Simulation summary

Compound	Symmetry	System	Theory	Remark	Result
ferroelectric lithium metaniobate	-	Pd_Nb	DD-RSH-CAM	this charge state isn't settled	shortest Pd–O bond length, q = +7 1.86 Å; Pd displacement from the ideal lattice site, charge state +7 0.55 Å; shortest Pd–O bond length, q = +6 1.85 Å; Pd displacement from the ideal lattice site, charge state +6 0.53 Å
ferroelectric lithium metatantalate	-	Pd_Li	r2SCAN	-	shortest Pd–O bond length, q = 0 2.13 Å; Pd displacement from the ideal lattice site, charge state 0 0.12 Å; shortest Pd–O bond length, q = -1 2.06 Å; Pd displacement from the ideal lattice site, charge state -1 0.74 Å
ZrO2	P42/nmc	Pd on Zr's site	r2SCAN	this charge state isn't settled	shortest Pd–O bond length, q = +6 1.89 Å; Pd displacement from the ideal lattice site, charge state +6 0.76 Å
hafnium zirconate	P21	Pd_Zr, ordered alloy	HSE06	this charge state isn't settled	shortest Pd–O bond length, q = +4 1.92 Å; Pd displacement from the ideal lattice site, charge state +4 0.49 Å; shortest Pd–O bond length, q = +2 1.93 Å; Pd displacement from the ideal lattice site, charge state +2 0.33 Å; shortest Pd–O bond length, q = 0 1.97 Å; Pd displacement from the ideal lattice site, charge state 0 0.35 Å
rhombohedral lanthanum aluminium oxide	-	Pd_La	DD-RSH-CAM	-	shortest Pd–O bond length, q = -2 2.35 Å; Pd displacement from the ideal lattice site, charge state -2 0.36 Å; shortest Pd–O bond length, q = -3 2.68 Å; Pd displacement from the ideal lattice site, charge state -3 0.03 Å